## oxygen vacancy with incorporated fluorine near the interface of amorphous SiO2 on amorphous InGaZnO4, model 2, 6.6 Å into the amorphous InGaZnO4 from interface 1
HISS results
remark: one site in one model; not checked against measurements
binding energy (positive if bound) relative to a free F atom (charge +1 before and after): 6.27 eV
binding energy (positive if bound) relative to a free F atom (Fermi level at the CBM of amorphous InGaZnO4): 5.18 eV

## N_O-F complex near the a-Al2O3/a-InGaZnO4 interface, 6.5 Å into the amorphous InGaZnO4 from interface 1
HSE06 results
remark: one site in one model; includes a wider rearrangement of the stack; an unsure charge correction; its depth differs with its charge; not checked against measurements
binding energy (positive if bound) relative to a free F atom (charge +4 before and after): 4.90 eV
binding energy (positive if bound) relative to a free F atom (Fermi level at the VBM of amorphous InGaZnO4): 4.90 eV
binding energy (positive if bound) relative to a free F atom (Fermi level at mid-gap of amorphous InGaZnO4): 4.41 eV

## Si dangling bond (backed by three O) with added F near the interface of SiO2 on Si(001), 3.1 Å into the amorphous SiO2 from interface 1
HSE06 results
remark: one site in one model; the site was built around H, so may be tight; a lower structure may be missing; not checked against measurements
binding energy (positive if bound) relative to a free F atom (charge 0 before and after): 7.02 eV
binding energy (positive if bound) relative to a free F atom (Fermi level at the VBM of Si): 6.76 eV
binding energy (positive if bound) relative to a free F atom (Fermi level at mid-gap of Si): 7.02 eV
binding energy (positive if bound) relative to a free F atom (Fermi level at the CBM of Si): 7.02 eV

## •C≡Si3 center with F added close to the SiO2/4H-SiC{0001} interface, 0.9 Å into the 4H-SiC from interface 2, the C face, (000-1), of 4H-SiC against SiO2
r²SCAN results
remark: one site in one model; the site was built around H, so may be tight; a lower structure may be missing; not checked against measurements
binding energy (positive if bound) relative to a free F atom (charge 0 before and after): 3.41 eV
binding energy (positive if bound) relative to a free F atom (Fermi level at the VBM of 4H-SiC): 3.41 eV
binding energy (positive if bound) relative to a free F atom (Fermi level at mid-gap of 4H-SiC): 3.41 eV
binding energy (positive if bound) relative to a free F atom (Fermi level at the CBM of 4H-SiC): 2.30 eV